Si$_{3}$Ge$_{2}$Sn (space group Pmm2), $\mathrm{Sn_{Ge}}^{×}$ center (next to 4 Si), cell size N$_{atoms}$ = 24; MVS; calculated widest gap near the Fermi level: 0.366 eV; calculated gap between filled and empty levels: 0.366 eV
Sc3In2Al3N8 (space group P3m1), neutral N vacancy (next to 3 Al and 1 In), 48-atom cell; DFT-r2SCAN; net spin moment of the cell: 0.999 μB; largest spin moment on one atom: 0.049 μB